Computed values

Task: estimate the DFT-r2SCAN result for CsBaF3 (C2/c).
Answer: average electron effective mass 0.52 m_e

Q: What does DFT-r2SCAN give for CsCrUO6(OH)·H2O (P21/c)?
A: The average electron effective mass is 8.80 m_e.